Calculated properties

## anatase TiO2, copper atom occupying a titanium lattice site, charge -2, spin 1/2, about C2v symmetry, nucleus: Cu with 6 O at 1.95 to 2.32 Å, part of the defect and with the most spin
r²SCAN on HSE06 geometries results
remark: not checked against measurements
⁶³Cu quadrupole coupling constant CQ: 106 MHz

## InAs (F-43m) with 6.25% of the As atoms replaced by P (1.1×10²¹ cm⁻³), periodic array of neutral dopants, at the undoped r2SCAN+rVV10 lattice, no spin-orbit coupling
HSE06 on r²SCAN geometries results
remark: not checked against measurements
number of free carriers per dopant atom in the host bands: 0.00
calculated forbidden energy gap of the dopant-free host: 0.377 eV
calculated gap between occupied and unoccupied bands of the doped supercell at the sampled k-points: 0.399 eV

## amorphous Ga-Zn oxide (Ga:Zn = 2:1), O atom (neighbours Ga at 1.85 Å (which has 4 O), Ga at 1.92 Å (4 O), Ga at 1.96 Å (5 O); 2.21 Å from the defect) at an O vacancy (charge +2; the missing O was bonded to 3 Ga; nearest metals Ga at 2.0 Å, Ga at 2.2 Å, Ga at 2.4 Å, Zn at 3.1 Å and Ga at 3.1 Å)
r²SCAN results
remark: not checked against measurements; a learned potential made the glass; without the cell's charged background, about 0.2 eV higher per unit of positive charge; with the core hole its sign may differ
ΔEB(O 1s, initial state) with respect to the pristine-film O average: 1.08 eV
O 1s BE shift (initial state only, same atom, defective minus pristine): 1.20 eV

## gaseous SiHMeCl2, name: dichloro(methyl)silane
CCSD(T)//ωB97X-D3(BJ) results
remark: the ion is at best metastable
electron affinity (adiabatic): -0.01 eV

## SiO2(101) surface in the α-cristobalite phase with a silanol number of 4.9 OH/nm² (single silanols), etch step (*O)Si(OH)3 + HF(g) → *OH + SiF(OH)3(g) (HF breaking the last Si-O back bond; once the site has reacted with 2 H2O), 1.63 nm² cell
HSE06-D3(BJ)//r²SCAN+rVV10 with a CCSD(T) cluster correction results
remark: r2SCAN+rVV10 missed its lab check on barriers
Ea (from the adsorbed state): 1.71 eV
energy of the transition state with respect to the infinitely separated reactants: 1.02 eV
ΔE‡_rev (adsorbed products → TS): 1.80 eV

## SiO2 on Si(001), Si atom (bonded to 3 O at 1.60 to 1.62 Å and 1 Cl at 2.03 Å; bonded to the added Cl; 3.2 Å into the amorphous SiO2 from the interface) at a Si dangling bond (backed by three O) with added Cl (charge 0; 2.9 Å into the amorphous SiO2 from the interface) in a stack
PBEsol ΔSCF on HSE06 geometries results
remark: atoms' shifts narrowly missed their lab check; one small model of the interface; the frozen core made Si's shifts 12% too large in test molecules
Si 2p BE shift vs. the same atom without the defect: 0.79 eV
initial-state component of the Si 2p CLS vs. the same atom in the defect-free cell: 0.95 eV
final-state (screening) contribution to the Si 2p binding energy shift relative to the same atom in the defect-free structure: -0.16 eV

## gas-phase reaction Ga(nPr)3 → GaH(nPr)2 + propene
transition-state theory on PBE0-D3(BJ) results
remark: not checked against measurements
log10[k∞(200 °C)/s⁻¹]: -1.3
log10[k∞(300 °C)/s⁻¹]: 1.4
log10[k∞(400 °C)/s⁻¹]: 3.2

## amorphous InGaZnO4 with a low mass density of 5.53 g cm⁻³, In atom (bonded to 5 O and 1 H; to 5 O without the defect; 2.02 Å from the defect) at interstitial H (charge -1; as H on metal; nearest metals In at 1.9 Å, In at 2.0 Å, Zn at 2.2 Å, Ga at 3.2 Å and Zn at 3.3 Å)
r²SCAN results
remark: not checked against measurements; a learned potential made the glass; usually not the lowest form at this charge; without the cell's charged background, about 0.2 eV higher per unit of positive charge; with the core hole its sign may differ
ΔEB(In 1s, initial state) with respect to the pristine-film In average: 0.77 eV
In 1s BE shift (initial state only, same atom, defective minus pristine): -0.12 eV

## the reaction NbI5(g) + 13/4 Si3H8(g) → NbSi2(s) + 5/2 SiH2I2(g) + 21/4 SiH4(g)
RPBE//rev-vdW-DF2 results
remark: this method missed its lab check, putting depositions too far uphill
ΔE_elec of reaction: -2.25 eV
reaction free energy at 200 °C with each gas at 1 bar: -3.96 eV
reaction free energy at 300 °C with each gas at 1 bar: -4.28 eV
reaction free energy at 400 °C with each gas at 1 bar: -4.57 eV

## reaction Ta(N(CH3)2)2(NH2)* → Ta(N(CH3)2)2* + NH2* on N-terminated ε-TaN(10-11)
harmonic transition-state theory on r²SCAN+rVV10//rev-vdW-DF2 results
remark: the same calculation in rev-vdW-DF2 missed its lab check on barriers
base-10 logarithm of the forward reaction rate constant in s⁻¹ at 200 °C: 4.5
base-10 logarithm of the forward reaction rate constant in s⁻¹ at 300 °C: 6.0
base-10 logarithm of the forward reaction rate constant in s⁻¹ at 400 °C: 7.0
log10 of the reverse rate constant in s⁻¹ at 300 °C, per site at unit coverages: 0.7

## P solute at the Σ19(116)[1-10] symmetric tilt GB in bcc Mo, substituting for Mo, 3.27 solute atoms per nm²
PBEsol + Landauer transport results
remark: the same calculation in r2SCAN missed its lab check on pure metals' clean boundaries; may not be converged
excess specific resistance relative to the clean boundary: 0.138 fΩ m²
area-specific resistance: 0.958 fΩ m²
mean reflection coefficient for electrons: 55.0 %
ballistic Landauer conductance per unit area: 0.5739 ×10¹⁵ S/m²

## gas-phase reaction SiCl3(O2CH) → SiHCl3 + CO2
CCSD(T)//PBE0-D3(BJ) results
remark: not checked against measurements
reaction enthalpy ΔHr at T = 298 K: 60.6 kJ mol⁻¹

## reaction Al(acac)(CH3)* → Al(acac)* + CH3* on Al/Rh-terminated RhAl(110), acac: acetylacetonate
r²SCAN+rVV10//rev-vdW-DF2 results
remark: this method puts whole depositions too far uphill
reaction energy at infinite separation of the adsorbed species: 0.24 eV

## the gas-phase dissociation Ir(hfac)(C2H4)2⁻ → Ir(C2H4)2⁻ + hfac, hfac: hexafluoroacetylacetonato
ωB97M-V//ωB97X-D3(BJ) results
remark: not checked against measurements
reaction energy for dissociation at 0 K: 5.16 eV

## Σ57 (445)[1-10] symmetric tilt grain boundary in fcc Ir
r²SCAN results
remark: not checked against measurements
work of separation: 3.98 J/m^2

## aluminum-doped ZrO2 in the polar Pca2_1 phase, Al on 6.25% of cation sites with compensating V_O on 1.56% of O sites, (001) film at 0% biaxial strain, one quasi-random Zr30Al2O63 cell, uniform polarization reversal with oxygen crossing the cation planes, through Pbcm
GGA-PBEsol results
remark: not checked against measurements
transition-state energy for polarization switching, relative to the initial polar state: 131.5 meV per formula unit
ΔE between final and initial polarization states, E_final − E_initial, with dopants kept on their original sites: 13.7 meV per formula unit
Ps = ΔP/2 along the c axis: 72.1 μC/cm2